Calculated properties

| Formula | Space group | Case | Method | Remark | Effective mass of electrons [m₀] | measured |
|---|---|---|---|---|---|---|
| InGa3Al2P6 | C2 | - | PBEsol+D3(BJ) | doubtful | 0.19 | - |
| monoclinic RaSb<sub>2</sub>O<sub>6</sub> | C2/m, No. 12 | - | GGA-PBEsol | doubtful: the cell isn't fully relaxed | 0.38 | - |
| PbZnSe2 | P63mc | - | r²SCAN-L | - | 0.28 | - |
| tetragonal PbCl<sub>2</sub>F | I4/mmm, No. 139 | - | HSE | - | 0.29 | - |
| monoclinic Sr<sub>2</sub>SnI<sub>6</sub> | C2/m, No. 12 | two-dimensional crystal, 2 layers thick | HISS+SOC | - | 0.49 | - |
| monoclinic InGa<sub>2</sub>TeSe<sub>2</sub> | Cm, No. 8 | two-dimensional crystal, number of layers: 1 | rVV10 | - | 0.15 | - |
| rhombohedral RbSbTe<sub>2</sub> | R3m, No. 160 | - | r²SCAN | - | 0.16 | - |
| monoclinic ordered Sn<sub>0.25</sub>Ge<sub>0.5</sub>Si<sub>0.25</sub>TeS | P2, No. 3 | - | GGA-PBEsol | - | 0.33 | - |
| CaLaCuTe3 | P21/m | - | HSE03 | - | 0.40 | - |
| monoclinic TeSe<sub>3</sub>O<sub>8</sub> | Pm, No. 6 | - | r²SCAN+D3(BJ) | doubtful | 1.83 | - |
| orthorhombic RbTlAu<sub>2</sub>I<sub>4</sub> | I222, No. 23 | - | r²SCAN | doubtful | 1.08 | - |
| Rb2CdCl2Br2 | I4/mmm | - | GGA-PBEsol | - | 0.44 | - |
| rhombohedral Bi<sub>2</sub>Te<sub>3</sub> | - | - | DFT-LDA | - | 0.09 | electron mass 0.58 m_e (tetradymite, density-of-states) |
| Sn4PtS3Se7 | Cm | sheet, 1 layer | HISS | doubtful | 0.41 | - |
| MgAg2SiTe4 | I-42m | - | TASK | doubtful | 0.24 | - |
| orthorhombic ZnHg<sub>2</sub>Te<sub>3</sub> | Cmc2<sub>1</sub>, No. 36 | - | PBEsol+D3 | doubtful: the gap is so narrow that the bands may be inverted | 0.02 | - |